Crystal; System; Method; Remark; Result
S-substitutional Pd in freestanding ML 2H-MoS2; -; r2SCAN+rVV10; such values missed their lab check; "charge-state transition level (−1/0) referenced to the VBM 1.90 eV; charge-state transition level (−1/0) under the CBM -0.13 eV; ε(0/-1) − E_vac -4.26 eV"
gas-phase dissociative electron attachment e⁻ + nBu → nPr⁻ + CH2; parent molecule: butyl radical; ωB97M-V//ωB97X-D3(BJ); not checked against measurements; reaction threshold energy from thermochemistry at 0 K 4.27 eV